formula, space group, system, method, remark, result
Ba2PbTe3, P-3m1, -, HSE06, -, lattice constant a 4.860 Å; lattice constant c 11.89 Å; density 5.903 g/cm³; mean distance to the nearest neighbour 3.410 Å; shortest distance from Te to its first shell of neighbours 3.331 Å; longest distance from Te to its first shell of neighbours 3.492 Å
Ca2Ag2Bi2Se3S3, Pm, -, revTPSS, doubtful: it includes the strain energy of another functional's geometry, energy of formation -0.86 eV/atom
V2CrTe6, C2/m, -, PBEsol+DMFT, -, calculated band gap 0.00 eV
Al8As3Sb5, R3m, "R3m site ordering, fraction of unlike pairs = 12%", r2SCAN, -, calculated smallest direct gap 0.791 eV
Ba2MgBi2, Cmc21, "uniaxial ε_[010] = -2.4%, ε⊥ = 0", r2SCAN, -, mean electron mass 0.14 m_e
tetragonal perovskite SrHfO3, -, -, r2SCAN, -, volume 13.6 Å³/atom
RbLiGeF6, P312, +1% (11-20) biaxial strain, PBEsol, -, onset of strong absorption (10 per μm) 7.001 eV; reflectance at 589 nm 3.085 %; refractive index at 589 nm 1.426; extinction coefficient at 589 nm 0.000; refractive index at 193 nm 1.616; extinction coefficient at 193 nm 0.007
CaCu2Al, R-3m, -, HSE06, -, volume 19.8 Å³/atom